G0W0@r²SCAN (with r²SCAN's spin-orbit coupling added) predicts that berndtite (stannic sulfide) [P-3m1] has a calculated Eg,dir − Eg (G0W0+SOC) of 0.40 eV.

G0W0@r²SCAN (with r²SCAN's spin-orbit coupling added) predicts that CuPt-ordered InGaP2 has a calculated Eg,dir − Eg (G0W0+SOC) of 0.00 eV.

G0W0@r²SCAN (with r²SCAN's spin-orbit coupling added) gives HfSnO4 [P2/c] a calculated Eg,dir − Eg (G0W0+SOC) of 0.06 eV.

G0W0@r²SCAN (with r²SCAN's spin-orbit coupling added) predicts that Sn6SiO8 [F-43m] has a calculated Eg,dir − Eg (G0W0+SOC) of 0.31 eV.